Simulation summary

r2SCAN meta-GGA run on FeCuBaSe3 (C2/m, monoclinic) finished: largest atomic moment = 3.34 μB, magnetisation = 0.00 T, lead of parallel spins over the best other order = -193 meV per magnetic atom
r2SCAN meta-GGA run on PbIBr (Pnma, orthorhombic) finished: density = 6.62 g/cm³, energy above competing phases = 25 meV/atom, cohesive energy = 2.69 eV/atom
r2SCAN meta-GGA run on Zr2Sc2As3S (P4/mmm, tetragonal) finished: formation energy = -1.5 eV per atom
G₀W₀@r2SCAN run on Cs3PO4 (I-42m, tetragonal) finished: computed excess of the least direct gap over the band gap by G0W0, before the exciton = 0.13 eV